DFT results

According to HSE06 on r2SCAN geometries, an In atom (bonded to 6 O; to 5 O without the defect; 2.72 Å from the defect) at interstitial H (charge +1; as a hydroxyl; nearest metals Zn at 2.4 Å, Zn at 2.4 Å, In at 2.7 Å, In at 2.7 Å and In at 2.7 Å) in low-density amorphous InGaZnO₄ (5.24 g/cm³) (remark: such values missed their lab check, which had only other elements; a learned potential made the glass) has a C_Q (e²qQ/h) of ¹¹⁵In of 202 MHz.